Simulation summary

LiCuCl2 (R-3m) by DFT (r2SCAN) => conduction-band effective mass 0.40 m_0